Crystal; Symmetry; Method; Remark; Formation energy from the elements [eV/atom]
HfZr5S6; P-62m; r2SCAN+D3(BJ); -; -1.65
Fe2Te; Cmcm; MACE-MPA-0 (machine-learned potential); doubtful: it includes the strain energy of another functional's geometry; 0.00
C5FeSe5; C2/c; rev-vdW-DF2; doubtful: it includes the strain energy of another functional's geometry; 1.00
NaLiHgTe2; I-4m2; MS0; -; -0.68
CuSi; F-43m; r2SCAN; -; 0.70
Mn2Ag; I4/mmm; PBEsol; not the ground state; 0.43
CoAuIn; Imma; PET-OMat-S (machine-learned potential); -; 0.01
Au5Ge; R32; r2SCAN-L; doubtful: it includes the strain energy of another functional's geometry; 0.11
ordered GeSe0.5Te0.5; Cm; rev-vdW-DF2; -; -0.12
K2PbHfSe4; P2/m; r2SCAN; -; -1.34
Np2Pt2Sn; P4/mbm; PBEsol; -; -0.33
K4Au4SnGe; C2; PBEsol; -; -0.25
Co2Cu2Al3; I4mm; r2SCAN; -; -0.30
Ti2PtPdGa2; P-6m2; HSE06; doubtful: it includes the strain energy of another functional's geometry; -0.84
TiPdSi; Pnma; r2SCAN; -; -0.88
CPb3; Pmmn; OFR2; doubtful: it includes the strain energy of another functional's geometry; 0.77
Fe3Al2Ge; P-3m1; LDA; -; -0.41
Mg4SSeTe2; P-4m2; PBEsol; -; -1.03
Zr3NbAl2C2; P3m1; r2SCAN; -; -0.73
ordered Si0.5Sn0.5; P63mc; PBEsol; -; 0.15
Fe3Pt2Ni5; P3m1; MACE-MPA-0 (machine-learned potential); -; 0.02
RuNi2Cu2; Imm2; r2SCAN; -; 0.16
Ag2InBi3; Amm2; r2SCAN; -; 0.15
magnesium pyrosulfate; P-1; r2SCAN; doubtful: it includes the strain energy of another functional's geometry; -1.85